First-principles data

We ran harmonic transition-state theory on RPBE//rev-vdW-DF2 on the reaction C2H4* → 2 CH2* on Al-terminated γ-TiAl(110) (remark: the reactant is unbound in this method, so this means little) and found that its log10(k_f/s⁻¹) at 200 °C is 4.1, its log10(k_f/s⁻¹) at 300 °C is 5.7 and its log10(k_f/s⁻¹) at 400 °C is 6.9.

When the (Mg(Al)–H(i)) defect complex in corundum (Al2O3) (charge -1, spin 1/2, about C3 symmetry, nucleus: H with 1 Mg at 1.90 Å, 1 Al at 1.91 Å and 6 O at 2.03 to 2.10 Å, part of the defect and with the most spin) is calculated with HSE06 (remark: this charge is never the stable one), the ¹H isotropic hyperfine coupling constant is 1431 MHz, the axial component b of the ¹H hyperfine tensor (with A∥ = a + 2b) is 7.80 MHz, the atomic spin population (Voronoi partitioning) is 0.675 electrons, the l = 0 projected spin population in the atom's PAW sphere is 0.372 electrons and the site-projected net spin of p character (PAW sphere) is 0.001 electrons.

When an O atom (bonded to 1 In and 3 Zn; 3.14 Å from the defect) at interstitial H (charge -1; as a hydroxyl; nearest metals Zn at 2.5 Å, Zn at 2.5 Å, Ga at 2.7 Å, In at 2.9 Å and Ga at 3.0 Å) in InGaZnO4 with an amorphous structure is calculated with HSE06 on r2SCAN geometries (remark: such values missed their lab check; a learned potential made the glass; it may ionize in a larger cell; metals trap two of the electrons, and in HSE06 such forms are almost never as stable as charge +1), the ¹⁷O quadrupole coupling constant (C_Q) is 2.69 MHz.

We ran PBEsol on r2SCAN geometries on Cu at an Ta site in a-Ta4N5 (averaged over the different sites) (remark: not checked against measurements; a learned potential made the glass; some hops differ from the host atom's; only 1 site gave a value; sites were chosen for an easy hop of the host's atom) and found that its activation energy of the vacancy hop relative to that of Ta itself (difference in barriers minus vacancy binding) is -0.05 eV.

We ran optB88-vdW//r2SCAN+rVV10 on the reaction MoOF4 → MoOF3* + F* (opening one of the surface's Si-O bonds) on amorphous SiO2 surface bearing 4.1 OH groups per nm² (A = 1.45 nm² per cell) (remark: not checked against measurements; one patch of a glass that a learned potential made; the slab has a lower form) and found that its ΔE, separated reactants → adsorbed products is -1.41 eV.

When Ce-substituted Pca2₁ HfO2, 6.25% of cation sites ((111) thin film, in-plane biaxial strain +1%, one Hf30Ce2O64 quasirandom supercell, homogeneous ferroelectric switching with the path passing through the tetragonal polymorph) is calculated with r2SCAN (remark: the same calculation in r2SCAN+rVV10 missed its lab check; real films switch at far lower fields), the intrinsic coercive field from the maximum slope of the switching path, forward is 15.4 MV/cm and the intrinsic coercive field from the maximum slope of the switching path, backward is 15.6 MV/cm.

We ran HSE06 on the point defect Co(W) in 2H-WS2 in P63/mmc, no. 194 and found that its d_NN(Co–S) at q = 0 is 2.40 Å, its off-center displacement of Co (charge state 0) is 0.07 Å, its d_NN(Co–S) at q = -1 is 2.40 Å, its off-center displacement of Co (charge state -1) is 0.01 Å, its d_NN(Co–S) at q = -2 is 2.38 Å and its off-center displacement of Co (charge state -2) is 0.01 Å.

When a surface Co atom (bonded to 7 Si, and to 2 C of the adsorbate; 0.2 Å below the adsorbate-free surface's top heavy atom) beside intact adsorbed hexafluoroacetylacetone (enol) on clean CoSi2(111) with the surface stacking sequence Si/Co/Si (adsorbate coverage of 0.91 per nm²) is calculated with PBEsol ΔSCF on r2SCAN+rVV10 geometries (remark: its lab check passed, but had no case like this), the Co 2p3/2 CLS relative to the substrate component is 0.15 eV.

When the reaction Ru(EtCp)2 → C14H17Ru* + H* (by C-H scission, on the surface's metal atoms; Ru(EtCp)2 = bis(ethylcyclopentadienyl)ruthenium) at a full inhibitor layer of benzotriazole (bound by benzotriazole → C6H4N3* + ½ H2; 5.0 per nm²), less one molecule per cell, on TiN(100) (clean surface) (in-plane cell area 1.78 nm², pressure of the gas 10 Pa) is calculated with transition-state theory on optB88-vdW//r2SCAN+rVV10 (remark: not checked against measurements; from a constrained structure, not a true saddle; the final products' energy is unknown; with estimated vibrations), the log10 of the net turnover frequency in s⁻¹ at 150 °C, neglecting competing reactions is -33.6, the log10 of the net turnover frequency in s⁻¹ at 250 °C, neglecting competing reactions is -27.4 and the log10 of the net turnover frequency in s⁻¹ at 350 °C, neglecting competing reactions is -23.1.

We ran transition-state theory on rev-vdW-DF2//r2SCAN+rVV10 on tetrakis(dimethylamido)molybdenum adsorbed on a full inhibitor layer of acetylacetone (enol) (bound by Hacac → C5H7O2* + ½ H2; 3.3 per nm²), less one molecule per cell, on pristine Mo(110) (in-plane cell area 1.54 nm², pressure of the gas 10 Pa) (remark: not checked against measurements; with estimated vibrations) and found that its log10 of the equilibrium fractional coverage by the intact molecule at 250 °C, ignoring reactions is -7.6.

When Co migration by the vacancy mechanism in Os in P63/mmc (on Os's site, paired with a vacancy of Os) is calculated with RPBE on r2SCAN geometries (remark: the same calculation in r2SCAN missed its lab check on differences between solutes), the activation energy of diffusion with equilibrium vacancies is 5.61 eV and the activation energy of diffusion at a fixed vacancy concentration is 2.54 eV.

When a W atom (bonded to 1 Cl at 2.58 Å and 10 W at 2.59 to 3.21 Å; bonded to the added Cl; in the electrode's outer plane) at Cl on O's site (2.1 Å into the monoclinic HfO2(010) from the electrode's outer plane) in a stack of W(110)/m-HfO2(010)/W(110) stack with 5.6 extra O atoms per nm² is calculated with LAK ΔSCF on r2SCAN geometries (remark: atoms' shifts narrowly missed their lab check; one small model of the interface; includes a wider rearrangement of the stack; atoms move off their sites), the W 4f7/2 BE (vs. E_F, calibrated to one measured line) is 30.77 eV and the W 4f core-level shift (CLS) referenced to the mean binding energy within the electrode in the absence of the defect is -0.39 eV.